When a Si atom (bonded to 3 Cl and Si; one of 2 alike) of gaseous hexachlorodisilane (Si2Cl6) (molecule in vacuo) is calculated with r2SCAN on r2SCAN+rVV10 geometries, the Bader charge of Si (ground state) is 2.23 e and the Bader charge of Si (with the core hole, counting its charge) is 1.39 e.
We ran harmonic transition-state theory on RPBE//rev-vdW-DF2 on the reaction Ta((CH3)3CN)(NH3)* → Ta((CH3)3CN)(NH2)* + H* on N-terminated ε-TaN(10-11) and found that its log10 of the forward rate constant in s⁻¹ (200 °C) is 8.1, its log10 of the forward rate constant in s⁻¹ (300 °C) is 8.9, its log10 of the forward rate constant in s⁻¹ (400 °C) is 9.5 and its log10 of the backward rate constant in s⁻¹ (300 °C, per site at unit coverages) is -6.0.
When a surface Al atom (bonded to 4 O, and to O of the adsorbate; 1.7 Å below the adsorbate-free surface's top heavy atom) beside reacted HCOOH (split into CHO2 (on Al) and H (on O)) on amorphous Al₂O₃ with 7.2 OH groups/nm² (adsorbed at a surface density of 0.90 × 10¹⁴ per cm²) is calculated with r2SCAN+rVV10 (remark: one small patch, and a learned potential made the glass; the surface is metastable, as it has a lower form; other products may be lower), the shortest bond length Al-O is 1.82 Å, the longest bond length Al-O is 1.95 Å and the bond length Al-O (to the adsorbate) is 1.84 Å.
When a freestanding 0.73 nm thick membrane with (110) surface orientation, made of cubic Ag (Fm3̄m) (number of atomic layers N = 5) is calculated with r²SCAN (remark: this method missed its lab check on elements' work functions), the work function is 4.13 eV.
We ran RPBE on rescaled rev-vdW-DF2 geometries on Cl in place of one Mo atom 3.1 Å below the Si-terminated tetragonal MoSi2(112) surface (Cl relaxes off the site) (remark: the same calculation in rev-vdW-DF2 missed its lab check on pure metals) and found that its substitution energy (Cl taken from gaseous HCl minus ½ H2, Mo returned to solid Mo) is 6.10 eV and its segregation energy (from the like site 5.0 Å deep, negative if this site is favored) is -0.96 eV.
We ran r²SCAN on Ag at the Σ9 (221)[1-10] symmetric tilt grain boundary in fcc Cu (1.3 solute atoms per nm²) (remark: this method missed its lab check) and found that its segregation energy from its most stable site in bulk Cu (negative if bound) (most stable site) is -0.24 eV.
We ran GGA-PBEsol on Feᵢ in quartz (O₂Si) (P3₂21) (in the most stable geometry along its diffusion pathway) (remark: the supercell may bias an open shell's anisotropy; not checked against measurements) and found that its lowest principal value of the elastic dipole (positive if it expands the crystal) (charge +2, Fermi level at the valence band top) is -1.9 eV, its middle principal value of the elastic dipole (positive if it expands the crystal) (charge +2, Fermi level at the valence band top) is -0.7 eV and its highest principal value of the elastic dipole (positive if it expands the crystal) (charge +2, Fermi level at the valence band top) is 3.4 eV.
When C2H4 adsorbed on Si-terminated ZrSi2(021) (axes c < a < b) is calculated with detailed balance with unit sticking on rev-vdW-DF2 (remark: this method missed its lab check on binding energies), the log10 of the desorption rate constant in s⁻¹ (200 °C) is 4.1, the log10 of the desorption rate constant in s⁻¹ (300 °C) is 6.3 and the log10 of the desorption rate constant in s⁻¹ (400 °C) is 7.8.